Calculated properties

[r²SCAN] cubic C (space group Fd-3m), substitutional Ir atom, overall spin moment 0 μB when the defect charge is +1, 1 μB when it is 0 (remark: this method missed its lab check): transition level ε(+/0) measured from the VBM = 2.70 eV, transition level ε(+/0) measured down from the CBM = 1.66 eV
[HSE] ceria (CeO2), Ce-site vanadium (remark: less sure for a partly filled d or f shell; r2SCAN misplaces the host's 4f levels; the host's gap may be too narrow; this method missed its lab check): transition level ε(2+/+) measured from the VBM = 0.61 eV, transition level ε(2+/+) measured down from the CBM = 3.02 eV, transition level ε(+/-) measured from the VBM = 2.96 eV, transition level ε(+/-) measured down from the CBM = 0.67 eV
[r²SCAN] β-Ga2O3 (space group C2/m), N–vacancy complex (N_O–V_O), first O site 3-coordinate by Ga, mean 1.91 Å, second O site 4-coordinate by Ga, mean 2.01 Å, spin-only moments 1 μB (charge 0) and 0 μB (charge -1), charge -1 in a higher-lying local minimum (remark: one charge is never the lowest (negative U); this method missed its lab check): transition level ε(0/-) measured from the VBM = 2.42 eV, transition level ε(0/-) measured down from the CBM = 0.60 eV
[rev-vdW-DF2] free-standing monolayer 2H-WSe2 with S replacing Se next to a vacancy of Se in the opposite Se plane (remark: such values missed their lab check): transition level ε(0/-) measured from the VBM = 1.50 eV, transition level ε(0/-) measured down from the CBM = 0.10 eV, vacuum-referenced (0/-1) charge transition level = -3.81 eV
[HSE] single Cl atom adsorbed on the S side of free-standing 2H Janus WSSe monolayer (remark: such values missed their lab check): transition level ε(+/0) measured from the VBM = 0.37 eV, transition level ε(+/0) measured down from the CBM = 1.87 eV, vacuum-referenced (+1/0) charge transition level = -5.44 eV, transition level ε(0/-) measured from the VBM = 1.40 eV, transition level ε(0/-) measured down from the CBM = 0.84 eV, vacuum-referenced (0/-1) charge transition level = -4.41 eV
[DD-RSH-CAM] zircon (ZrSiO4), interstitial Mo atom (remark: a lower state may be missing; less sure for a partly filled d or f shell; an unsure finite-size correction; this method missed its lab check): transition level ε(6+/5+) measured from the VBM = 1.21 eV, transition level ε(6+/5+) measured down from the CBM = 6.79 eV
[r²SCAN] ordered Hf0.5Zr0.5O2 (space group Pc), Sr–Ta complex (Sr_Hf–Ta_Hf), alloy with ordered site occupancies, energetically preferred defect structure taken separately for each charge (remark: its two charges lie on unlike sites or axes; not checked against measurements): transition level ε(-/2-) measured from the VBM = 4.29 eV, rate of change with pressure of ET − EV for the (-1/-2) level = 16 meV/GPa, pressure coefficient of the energy separation from the (-1/-2) level up to the CBM = -3 meV/GPa
[DD-r2SCAN] zinc-blende GaP (space group F-43m), Nb on Ga's site, in its lowest form at each charge (remark: the spin is unsure; not checked against measurements): transition level ε(0/-) measured from the VBM = 2.19 eV, rate of change with pressure of ET − EV for the (0/-1) level = -8 meV/GPa, pressure coefficient of the energy separation from the (0/-1) level up to the CBM = -10 meV/GPa